Q: What does DFT (r2SCAN) give for the ordered Sr0.25Ca0.75O (021) surface in #65?
A: The ionization energy is 4.0 eV.

Q: What does DFT (r2SCAN) give for Sc3Au4Al7 in C2/m?
A: The magnetic moment is 0.0 μB per atom.

Q: What does hybrid DFT (HSE06) give for pyrochlore lutetium stannate?
A: The computed band gap is 4.4 eV.

Q: What does Boltzmann equation in r2SCAN give for Cu2GaS3 in Cc (remark: without scattering by electrons; metallic, and in good metals electrons carry most of the heat; the lattice part leaves out scattering by electrons, so may be too high)?
A: The ratio of the best direction's lattice thermal conductivity to the worst's at 300 K by the Boltzmann equation in r2SCAN is 1.16, the lattice thermal conductivity in its worst direction at 300 K by the Boltzmann equation in r2SCAN is 15.89 W/(m K) and the mean lattice thermal conductivity in r2SCAN at 300 K is 16.88 W/(m K).

Task: estimate the DFT (r2SCAN) result for Al3Pd5 in #55.
Answer: mean ε2 of the transitions between bands from 800 to 2500 nm 51.8, mean absorption of a small sphere in water from 700 to 1350 nm 4.5 μm² per μm³ and mean absorption of a small sphere in water from 400 to 700 nm 22.1 μm² per μm³

Task: estimate the DFT (r2SCAN) result for Ge2Pt2Th in #129.
Answer: formation energy -1.0 eV per atom

Q: What does DFT (r2SCAN) give for the GaTeY2 (010) surface in #63?
A: The work function is 3.5 eV.

Q: What does linear response in r2SCAN give for N2Ti3 in #167?
A: The electron-phonon coupling λ is 0.37.

Q: What does DFT (r2SCAN) give for Li4N6Si2Sr3 in #12?
A: The magnetic moment is 0.0 μB per atom.

Task: estimate the crystal optics for second-harmonic generation (r2SCAN's bands, shifted to HSE06's gap) result for Hf3SiO8 in I-42m.
Answer: shortest phase-matched harmonic 357 nm, birefringence at 1064 nm 0.053 and walk-off of the best phase-matched direction at 1064 nm 1.6 degrees

Q: What does hybrid DFT (HSE06) give for Ca4Nb2O9 in #14?
A: The volume is 13 Å³ per atom.

Q: What does DFT (r2SCAN) give for Cd2Tm in #191 (remark: 4f moments left out)?
A: The magnetic moment is 0.0 μB per atom.

Q: What does r2SCAN+U give for CaFeLaO6Sn in #7?
A: The formation energy is -2.7 eV per atom.

Task: estimate the DFT (PBEsol) result for rock-salt yttrium monotelluride.
Answer: computed band gap 0.0 eV
Experimentally, it has a band gap of 0 eV (a metal, no gap).

Q: What does r2SCAN+rVV10 give for Bi3S2Te in #164?
A: The magnetic moment is 0.0 μB per atom.

Q: What does r2SCAN with spin-orbit coupling give for lanthanum tungsten nitride in #161?
A: The spin splitting at the valence edge in r2SCAN is 0.000 meV, the linear coefficient of the valence edge's spin splitting in r2SCAN is 0.05 eV Å, the share of Rashba's pattern in the valence edge's spins in r2SCAN is 0.00 %, the spin splitting at the conduction edge in r2SCAN is 236 meV and the valley splitting of the valence edge in r2SCAN is 0.000 meV.